Calculated properties

Q: What does PBE0-D3(BJ) on r2SCAN+rVV10 geometries give for the reaction Si-O + H2 → Si-H + H-O of one molecule with one Si-O bond in glassy phosphosilicate network of composition Si32P4O74 with 0.125 P atoms per Si (attack on Si bonded to 4 O, cleaving one typical 1.62 Å bond to O that bridges 2 Si at 148°) (remark: the glass is a bond-switching model)?
A: The computed zone-center band gap of the bare supercell before adding the molecule is 7.79 eV, the computed band gap Eg of the simulation cell (Γ point, pre-reactive complex) is 7.84 eV, the computed electronic gap of the cell at k = 0 in the transition state (TS) is 7.49 eV and the computed band gap Eg of the simulation cell (Γ point, product) is 7.82 eV.

Q: What does PBE0-D3(BJ)/SMD//B3LYP-D4 give for OH⁻-induced splitting of InCl2(H2O)-PH2 (InP model cluster) at its In–P bond under aqueous conditions (hydrolytic pathway, 1 M etchant, 3 added explicit waters) (remark: this method missed its lab check; includes the metal's uptake of water; the metal may hold too few waters)?
A: The G(reactant complex) − G(separated reactants) at 25 °C is -40.4 kJ mol⁻¹, the Gibbs energy of the first transition state relative to the separated reactants (3 H transfers, 25 °C) is 54.9 kJ/mol, the free energy ΔG of the uncleaved intermediate (no group other than water added to the metal) measured from the separate reactants at 25 °C is 2.1 kJ mol⁻¹, the Gibbs energy at 25 °C of the second transition state, where the indium–phosphorus bond breaks, referenced to infinitely separated reactants is 10.5 kJ mol⁻¹ and the product-complex free energy at 25 °C, referenced to the free reactants is 2.0 kJ mol⁻¹.

Q: What does r2SCAN-D4/SMD//B3LYP-D4 give for HF2⁻-induced splitting of GeF3-OGe(OH)3 (GeO2 model cluster) at its Ge–O bond under aqueous conditions (with 3 extra explicit water molecules and 1 M etchant, via an associative route other than the lowest route identified) (remark: this method missed its lab check; rough, as a constrained structure stands in for a saddle)?
A: The Gibbs energy of activation at 25 °C taken as the largest increase from the reactants or any preceding minimum is 54.7 kJ mol⁻¹.

Q: What does a mean-field microkinetic model on r2SCAN+rVV10//rev-vdW-DF2 (worse than guessing on published processes) give for thermal ALD of Rh on Rh(111) from Rh(EtCp)(CO)2, then O2, then NH3 (doses: 10 Pa for 2 s then 100 Pa for 10 s then 100 Pa for 10 s, with 5 s purges) (remark: this model missed its lab check; the model has no sink for the precursor's carbon, so any that stays limits growth; the slab's lower magnetic state isn't used; self-limited growth, with solid C favoured)?
A: The net GPC (Rh, 200 °C) is 1.8 atoms/nm².